Calculated properties

According to rev-vdW-DF2, InAl4GaSe5S (Cm) (remark: doubtful) has a mean electron effective mass of 0.39 m_e.
According to DFT-r2SCAN, MgCdZnTe3 (Cm) has a mean electron effective mass of 0.14 m_e.
According to DFT (LDA), Rb2SbF5 (Cmcm) has a mean electron effective mass of 1.09 m_e.
According to DFT-PBEsol, Na2CdSiSe4 (I-4) has a mean electron effective mass of 0.22 m_e.
At the DFT-PBEsol level, MgHg2Zn2Se5 (I-4m2) shows a mean electron effective mass of 0.05 m_e.
At the rev-vdW-DF2 level, In2AlGa3Se6 (Cm) shows a mean electron effective mass of 0.22 m_e.
According to DFT-r2SCAN, Pb3CdS4 (Imm2) (remark: doubtful) has a mean electron effective mass of 0.49 m_e.
According to r²SCAN+rVV10, BeAg2SnSe4 (I-4) has a mean electron effective mass of 0.12 m_e.
At the r²SCAN+D3(BJ) level, β-TeI shows a mean electron effective mass of 0.32 m_e.
According to r²SCAN+D4, BaMgO2 (P4/nmm) has a mean electron effective mass of 0.52 m_e.
According to DFT-HSE06, Li6VSbO8 (P2) has a mean electron effective mass of 2.68 m_e.
According to DFT-PBEsol, FrAuI2Cl (I4/mmm) has a mean electron effective mass of 0.15 m_e.
According to BEEF-vdW, FrYO2 (P63/mmc) has a mean electron effective mass of 0.43 m_e.
According to DFT-HSE06, ZnSiO3 (R3c) has a mean electron effective mass of 0.34 m_e.
At the DFT-PBEsol level, W2AlInO8 (P-3m1) shows a mean electron effective mass of 1.77 m_e.
At the HLE16 level, MgHg2Te3 (Imm2) shows a mean electron effective mass of 0.09 m_e.
According to PBEsol+D3(BJ), MgCd3SSe3 (Cm) has a mean electron effective mass of 0.10 m_e.
At the MS1 level, MgZnGeSiAs4 (I-4) shows a mean electron effective mass of 0.10 m_e.
At the DFT-HSE06 level, NaAlSe2 (I-42d) shows a mean electron effective mass of 0.23 m_e.
According to DFT-PBEsol, CsCd2BO3Cl2 (R32) has a mean electron effective mass of 0.52 m_e.
According to DFT-PBEsol, Cu2Ag2TiTe4 (C2) has a mean electron effective mass of 1.07 m_e.
According to mBEEF, CsHSe (P21/m) has a mean electron effective mass of 0.43 m_e.
At the BEEF-vdW level, BaPdTe (I41md) shows a mean electron effective mass of 0.13 m_e.
According to MS-B86bl, Sn2OFBr (Cmme) has a mean electron effective mass of 0.33 m_e.
According to BEEF-vdW, Sr2CdPAs (Cmc21) has a mean electron effective mass of 0.14 m_e.
At the SG4 level, In7GaAl2P6As4 (C2) shows a mean electron effective mass of 0.06 m_e.
At the mBJ level, ScSi2TaO8 (I-4m2) shows a mean electron effective mass of 2.83 m_e.
At the OFR2 level, CdTiTeO6 (P312) shows a mean electron effective mass of 0.45 m_e.
According to PBEsol+D3(BJ), BaSb2B2O7 (R32) has a mean electron effective mass of 0.61 m_e.
At the DFT-r2SCAN level, RbScTe2 (R-3m) shows a mean electron effective mass of 0.67 m_e.
At the DFT (LDA) level, BaAlGaSe4 (Ama2) shows a mean electron effective mass of 0.44 m_e.
At the DFT-r2SCAN level, Cd4S2TeSe (I-4) shows a mean electron effective mass of 0.11 m_e.